DFT results

Ta2HfB6 (P6/mmm)
functional: r²SCAN
mean Bader charge (Hf): 1.69 e
mean Bader charge (Ta): 1.51 e
mean Bader charge (B): -0.78 e

Au2Cu6Mn (C2/m)
functional: r²SCAN
mean Bader charge (Mn): 0.90 e
mean Bader charge (Cu): 0.08 e
mean Bader charge (Au): -0.68 e